Calculations on Ge17 Se2 [P-4m2] with r2SCAN+rVV10 yield an elongation of the Wulff polyhedron of 1, a degree of flatness of the equilibrium particle shape of 6.76, an area fraction of the dominant facet family in the Wulff shape of 79 %, a ⟨γ⟩_Wulff of 0.36 J/m2 and a formation energy at a particle size of 5 nm of 0.096 eV per atom.
Calculations on PbSn7Te8 [Pmmm] with r2SCAN+rVV10 yield an elongation of the Wulff polyhedron of 1.09, a degree of flatness of the equilibrium particle shape of 1.03, a ⟨γ⟩_Wulff of 0.34 J/m2, a formation energy at a particle size of 5 nm of -0.214 eV per atom and a sphericity of the Wulff shape of 0.89.
Calculations on calcium tungstate (CaWO4) [P2/c] with r2SCAN meta-GGA yield an elongation of the Wulff polyhedron of 1.35, a degree of flatness of the equilibrium particle shape of 1.44, an area fraction of the dominant facet family in the Wulff shape of 33 %, a ⟨γ⟩_Wulff of 0.55 J/m2, a formation energy at a particle size of 5 nm of -2.782 eV per atom and a sphericity of the Wulff shape of 0.86.
With r2SCAN meta-GGA, we obtain for antipolar orthorhombic zirconia an elongation of the Wulff polyhedron of 1.02, a degree of flatness of the equilibrium particle shape of 1, an area fraction of the dominant facet family in the Wulff shape of 89 %, a ⟨γ⟩_Wulff of 1.29 J/m2, a formation energy at a particle size of 5 nm of -3.603 eV per atom and a sphericity of the Wulff shape of 0.88. Experimentally, ZrO2 (amorphous) has a mean surface energy of 0.5 J/m² (surface in air, drop solution calorimetry).
Calculations on S1 Sc4 Se2 [Cmmm] with r2SCAN meta-GGA yield an elongation of the Wulff polyhedron of 1.15, a degree of flatness of the equilibrium particle shape of 1.01, an area fraction of the dominant facet family in the Wulff shape of 70 %, a ⟨γ⟩_Wulff of 0.55 J/m2, a formation energy at a particle size of 5 nm of -1.473 eV per atom and a sphericity of the Wulff shape of 0.80.
With r2SCAN meta-GGA, we obtain for Zr3GaC2 [P63/mmc] an elongation of the Wulff polyhedron of 1.15, a degree of flatness of the equilibrium particle shape of 1, an area fraction of the dominant facet family in the Wulff shape of 51 %, a ⟨γ⟩_Wulff of 2.04 J/m2, a formation energy at a particle size of 5 nm of -0.657 eV per atom and a sphericity of the Wulff shape of 0.93.
Calculations on Ge1 Sc5 Se5 [C2/m] with r2SCAN meta-GGA yield an elongation of the Wulff polyhedron of 1.05, a degree of flatness of the equilibrium particle shape of 1.1, an area fraction of the dominant facet family in the Wulff shape of 36 %, a ⟨γ⟩_Wulff of 0.60 J/m2, a formation energy at a particle size of 5 nm of -1.669 eV per atom and a sphericity of the Wulff shape of 0.82.
Calculations on Ge1 N1 Zr3 [Cmcm] with r2SCAN meta-GGA yield an elongation of the Wulff polyhedron of 1.18, a degree of flatness of the equilibrium particle shape of 1.03, an area fraction of the dominant facet family in the Wulff shape of 46 %, a ⟨γ⟩_Wulff of 1.87 J/m2, a formation energy at a particle size of 5 nm of -1.047 eV per atom and a sphericity of the Wulff shape of 0.92.
Calculations on Ba4 Nb6 O13 [I4mm] with r2SCAN meta-GGA yield an elongation of the Wulff polyhedron of 1, a degree of flatness of the equilibrium particle shape of 2.04, an area fraction of the dominant facet family in the Wulff shape of 49 %, a ⟨γ⟩_Wulff of 0.91 J/m2, a formation energy at a particle size of 5 nm of -2.755 eV per atom and a sphericity of the Wulff shape of 0.80.
With r2SCAN meta-GGA, we obtain for Ag3 Cu1 O6 Rh2 [C2/m] an elongation of the Wulff polyhedron of 1.26, a degree of flatness of the equilibrium particle shape of 1.01, a ⟨γ⟩_Wulff of 1.12 J/m2, a formation energy at a particle size of 5 nm of -0.552 eV per atom and a sphericity of the Wulff shape of 0.89.
Calculations on Rb3AlP2 [Ibam] with r2SCAN+rVV10 (remark: with most of the surface rearranged) yield an elongation of the Wulff polyhedron of 1.09, a degree of flatness of the equilibrium particle shape of 1.43, an area fraction of the dominant facet family in the Wulff shape of 54 %, a ⟨γ⟩_Wulff of 0.30 J/m2, a formation energy at a particle size of 5 nm of -0.515 eV per atom and a sphericity of the Wulff shape of 0.90.
Calculations on B-tantalum pentoxide with r2SCAN meta-GGA yield an elongation of the Wulff polyhedron of 1.12, a degree of flatness of the equilibrium particle shape of 1.07, an area fraction of the dominant facet family in the Wulff shape of 27 %, a ⟨γ⟩_Wulff of 1.08 J/m2, a formation energy at a particle size of 5 nm of -2.985 eV per atom and a sphericity of the Wulff shape of 0.92.
With r2SCAN meta-GGA, we obtain for Sc3Hf3Hg2PbB8N [P31m] an elongation of the Wulff polyhedron of 1, a degree of flatness of the equilibrium particle shape of 7.66, an area fraction of the dominant facet family in the Wulff shape of 80 %, a ⟨γ⟩_Wulff of 0.60 J/m2, a formation energy at a particle size of 5 nm of -0.807 eV per atom and a sphericity of the Wulff shape of 0.51.
With r2SCAN+rVV10, we obtain for Cu1 Ga1 Hg2 Te4 [I-42m] an elongation of the Wulff polyhedron of 1, a degree of flatness of the equilibrium particle shape of 1.13, an area fraction of the dominant facet family in the Wulff shape of 37 %, a ⟨γ⟩_Wulff of 0.36 J/m2, a formation energy at a particle size of 5 nm of -0.138 eV per atom and a sphericity of the Wulff shape of 0.93.
With r2SCAN meta-GGA, we obtain for Bi2 Mg4 O9 [Pbcn] an elongation of the Wulff polyhedron of 1.02, a degree of flatness of the equilibrium particle shape of 1.02, an area fraction of the dominant facet family in the Wulff shape of 30 %, a ⟨γ⟩_Wulff of 1.32 J/m2, a formation energy at a particle size of 5 nm of -1.897 eV per atom and a sphericity of the Wulff shape of 0.95.
With r2SCAN+rVV10, we obtain for K2 Mg1 S4 Si1 [P4/nbm] an elongation of the Wulff polyhedron of 2.03, a degree of flatness of the equilibrium particle shape of 1, an area fraction of the dominant facet family in the Wulff shape of 54 %, a ⟨γ⟩_Wulff of 0.35 J/m2, a formation energy at a particle size of 5 nm of -1.271 eV per atom and a sphericity of the Wulff shape of 0.86.